Computed values

With r²SCAN+rVV10, we obtain for the etch step *Zn + *OH + HF(g) → *Zn-F + H2O(g) (HF turning OH into H2O, with its F going to Zn) on amorphous InGaZnO4 slab with an areal density of 6.9 OH per nm² (lateral cell area of 1.16 nm²) (remark: one patch of a glass that a learned potential made; the surface is metastable, as it has a lower form) a change in zero-point energy on adsorption, before reaction of 0.04 eV and a reaction ZPE change, ΔZPE_rxn (separated products minus separated reactants) of 0.01 eV.
With r²SCAN+rVV10, we obtain for the etch step H(g) → H (on the site's own Si), with the surface's N-Si parted (the first reaction of H• near the Si-N back bond (to *NH) of (*N)2(*NH)SiF) on β-Si3N4(0001) with F and NH coverages of 6.0 and 6.0 nm⁻² (periodic slab with a lateral area of 1.50 nm²) a vibrational zero-point correction to ΔE_ads of the unreacted molecule of 0.05 eV and a ΔZPE_rxn (separated reactants → product) of 0.20 eV.
With r²SCAN+rVV10, we obtain for the ligand transfer F* + B(NMe2)3 → NMe2* + BF(NMe2)2, which hands NMe2 to a top La atom (originally bonded to 9 F) on LaF3 (0001) (lateral cell area of 1.33 nm²) a change in zero-point energy on adsorption, before reaction of 0.01 eV.
Calculations on the reaction O-H* + SiH2Me2 → O-SiHMe2* + H2 (first ligand exchange) on hydroxylated monoclinic HfO2(-111), with 2.3 terminal OH and 2.3 bridging OH per nm² (1.31 nm² cell) with r²SCAN+rVV10 yield a ΔZPE_ads (pre-reaction state) of 0.05 eV.
With r²SCAN+rVV10, we obtain for the reaction O-WCl4* + NH3 → O-WCl3(NH2)* + HCl (co-reactant's ligand exchange; following O-H* + WCl5 → O-WCl4* + HCl; the grafted W is bonded to one O and one OH of the surface) on alpha-cristobalite SiO2 (101) surface, single silanol coverage 4.9 /nm² (1.63 nm² slab cell) a zero-point vibrational contribution to ΔE_ads in the pre-reaction state of 0.13 eV and a difference in zero-point energy between the separated products and the separated reactants (products minus reactants) of -0.09 eV.
Calculations on the etch step (*Si)2(*SiH)Si• + CCl4(g) → (*Si)2(*SiH)SiCl + CCl3(g) (the dangling bond taking Cl from CCl4) on dimerized Si(100)-(2×1) with one terminal Si-H bond per dimer atom (periodic slab with a lateral area of 1.18 nm²) with r²SCAN+rVV10 yield a vibrational zero-point correction to ΔE_ads of the unreacted molecule of 0.01 eV and a zero-point correction ΔE_ZPE to the energy of reaction from isolated reactants to isolated products of -0.01 eV.
With r²SCAN+rVV10, we obtain for the ligand transfer F* + Al(CH3)3 → CH3* + AlF(CH3)2, which hands CH3 to a top Sc atom (originally bonded to 5 F; already with 1 CH3 in place of as many F) on ScF3(100) at its fivefold site (lateral cell area of 1.62 nm²) a change in zero-point energy on adsorption, before reaction of 0.05 eV and a reaction ZPE change, ΔZPE_rxn (separated products minus separated reactants) of 0.02 eV.
With r²SCAN+rVV10, we obtain for the etch step *GaF + HF(g) → *GaF-F + H (on 1 N) (HF splitting its H-F bond) on GaN(10-10) with each surface Ga terminated by one F and each surface N by one H (periodic slab with a lateral area of 0.99 nm²) a vibrational zero-point correction to ΔE_ads of the unreacted molecule of 0.08 eV and a ΔZPE_rxn (separated reactants → product) of 0.11 eV.